Calculations on a neutral Sc self-interstitial in ScHf₂Ga₉ (P4/mmm, tetragonal) (calculated in a cell of 48 atoms) with r²SCAN+D3(BJ)-ATM yield a density of states within about 0.4 eV of the Fermi level of 0.335 states/eV per atom.
With vdW-DF-cx, we obtain for TaPt₄Zn₃ (P4/mmm, tetragonal) a density of states within about 0.4 eV of the Fermi level of 0.346 states/eV per atom.
With r²SCAN+rVV10, we obtain for the neutral H interstitial in MnFeBr₄ (R3̄m, rhombohedral) (calculated in a cell of 24 atoms) (remark: doubtful: the cell, or its vacuum, may be too small for this result) a density of states within about 0.4 eV of the Fermi level of 0.104 states/eV per atom.
Calculations on L11 PtCu with SG4 yield a density of states within about 0.4 eV of the Fermi level of 0.541 states/eV per atom.
Calculations on a C-on-N substitution (next to 6 Ti) in ScTiSnN (P3̄m1, trigonal) (sublattice concentration 1/8) with DFT-HSE06 yield a density of states within about 0.4 eV of the Fermi level of 0.374 states/eV per atom.
Calculations on a neutral Ba vacancy (13-fold site) in Ba₄Ag₂Ga (R3̄m, rhombohedral) (calculated in a cell of 28 atoms) with DFT-PBEsol yield a density of states within about 0.4 eV of the Fermi level of 0.845 states/eV per atom.
Calculations on Sn substituting for Ga in RuCoGaGe (F-43m) (1 in 8) with DFT-HSE06 yield a density of states within about 0.4 eV of the Fermi level of 0.395 states/eV per atom.
With DFT-HSE06, we obtain for a neutral Ti vacancy in TiTa2Nb6 (C2/m) (36-atom cell) a density of states within about 0.4 eV of the Fermi level of 1.110 states/eV per atom.
With DFT-HSE06, we obtain for neutral antisite Ag on the Y sublattice (next to 5 Ag and 3 Ga) in Y₄Ag₃Ga (R3̄m, rhombohedral) (calculated in a cell of 32 atoms) a density of states within about 0.4 eV of the Fermi level of 0.567 states/eV per atom.
With DFT-PBEsol, we obtain for a S-on-C substitution in Hf₂TlC (P6₃/mmc, hexagonal) (25% S substitution) a density of states within about 0.4 eV of the Fermi level of 0.361 states/eV per atom.
Calculations on Ti₁₁SbAl₄C₈ (Aem2, orthorhombic) (pair in the far arrangement) with r²SCAN-L yield a density of states within about 0.4 eV of the Fermi level of 0.358 states/eV per atom.
Calculations on Mg3TiRh4 (R-3m) with TM yield a density of states within about 0.4 eV of the Fermi level of 0.407 states/eV per atom.
Calculations on neutral antisite Al on the Ni sublattice (site 2 of 3) in Rh₂Ni₅Al₇ (P2/m, monoclinic) (calculated in a cell of 28 atoms) with SOGGA yield a density of states within about 0.4 eV of the Fermi level of 0.396 states/eV per atom.
With DFT-PBEsol, we obtain for a Pb-on-Al substitution (site 1 of 2) in Ni₄ZnAl₃ (P4/mmm, tetragonal) (sublattice concentration 1/12) a density of states within about 0.4 eV of the Fermi level of 0.455 states/eV per atom.
Calculations on neutral antisite Ag on the Zn sublattice (next to 12 Zn) in HfAgZn₁₄ (Amm2, orthorhombic) (calculated in a cell of 32 atoms) with DFT-PBEsol yield a density of states within about 0.4 eV of the Fermi level of 0.292 states/eV per atom.
Calculations on a W-on-Mo substitution in Mo₂ReSnS₈ (Imm2, orthorhombic) (sublattice concentration 1/4) with r²SCAN+rVV10 yield a density of states within about 0.4 eV of the Fermi level of 0.095 states/eV per atom.
With DFT-HSE06, we obtain for an As-on-P substitution in LiEuPSe₄ (Ama2, orthorhombic) (16.7% As substitution) a density of states within about 0.4 eV of the Fermi level of 0.003 states/eV per atom, a net spin moment of the cell of 42 μB and a largest spin moment on one atom of 6.962 μB.
With vdW-DF2, we obtain for a Pt-on-Au substitution (6-fold site) in Au₇ZnIn₂Sb₂ (Fmmm, orthorhombic) (sublattice concentration 1/14) a density of states within about 0.4 eV of the Fermi level of 0.367 states/eV per atom.
Calculations on VTa₃NbC₅ (R3m, rhombohedral) with DFT (LDA) yield a density of states within about 0.4 eV of the Fermi level of 0.395 states/eV per atom.
Calculations on Hf2In (P21/m) with DFT-r2SCAN yield a density of states within about 0.4 eV of the Fermi level of 0.696 states/eV per atom, a shear modulus (Hill average) of 53.26 GPa, a Young's modulus (Hill average) of 137.6 GPa, a Poisson's ratio (Hill average) of 0.292, a longitudinal speed of sound in a polycrystal of 3.882 km/s and a transverse speed of sound in a polycrystal of 2.105 km/s.
Calculations on a Zn-on-Cu substitution (next to 8 Cu) in D03 Cu₃Al (4.17% Zn substitution) with DFT-HSE06 yield a density of states within about 0.4 eV of the Fermi level of 0.230 states/eV per atom.
Calculations on a neutral Pt vacancy in ZrPtSe₂Te₂ (P3̄m1, trigonal) (calculated in a cell of 24 atoms) with DFT (LDA) yield a density of states within about 0.4 eV of the Fermi level of 0.404 states/eV per atom.
Calculations on a neutral Sc vacancy (site 3 of 3) in Sc₅ZrSb₆ (C2/m, monoclinic) (calculated in a cell of 48 atoms) with DFT-r2SCAN yield a density of states within about 0.4 eV of the Fermi level of 0.223 states/eV per atom.
With rVV10, we obtain for a Sb-on-Ta substitution (site 1 of 3) in tantalum diselenide (TaSe₂) (P6̄m2, hexagonal) (sublattice concentration 1/12) a density of states within about 0.4 eV of the Fermi level of 0.645 states/eV per atom.
Calculations on a Ga-on-Au substitution in TiRhPtAu (I4̄m2, tetragonal) (sublattice concentration 1/8) with HISS yield a density of states within about 0.4 eV of the Fermi level of 0.323 states/eV per atom.
With DFT-PBEsol, we obtain for Hf substituting for Ti in Ti2CoPd (P4/mmm) (1 in 16) a density of states within about 0.4 eV of the Fermi level of 1.149 states/eV per atom, a spin polarisation near the Fermi level of 3.22 % and a largest spin moment on one atom of 0.213 μB.
With revTPSS, we obtain for a Bi-on-Ti substitution (site 6 of 7) in HfTi₇C₄N₄ (R3m, rhombohedral) (14.3% Bi substitution) (remark: doubtful) a density of states within about 0.4 eV of the Fermi level of 0.199 states/eV per atom.
Calculations on Ti₂Cu₃Al (P6₃/mmc, hexagonal) with r²SCAN+D3(BJ)-ATM yield a density of states within about 0.4 eV of the Fermi level of 0.637 states/eV per atom, a spin polarisation near the Fermi level of 14.14 % and a largest spin moment on one atom of 1.178 μB.
With DFT-HSE06, we obtain for a Bi-on-Ge substitution in BaInAuGe₂ (I4mm, tetragonal) (sublattice concentration 1/10) a density of states within about 0.4 eV of the Fermi level of 0.305 states/eV per atom.
With DFT-r2SCAN, we obtain for a Co-on-Fe substitution in linzhiite (iron disilicide) (12.5% Co substitution) a density of states within about 0.4 eV of the Fermi level of 0.289 states/eV per atom, a spin polarisation near the Fermi level of 49.87 % and a largest spin moment on one atom of 0.694 μB.
Calculations on an Al-on-Ga substitution (site 2 of 2) in Sc₉Ga₃O₂ (P3̄m1, trigonal) (sublattice concentration 1/6) with DFT-PBEsol yield a density of states within about 0.4 eV of the Fermi level of 0.829 states/eV per atom.
With DFT-PBEsol, we obtain for a Cl-on-P substitution in TiPt₅P (P4/mmm, tetragonal) (sublattice concentration 1/4) a density of states within about 0.4 eV of the Fermi level of 0.526 states/eV per atom.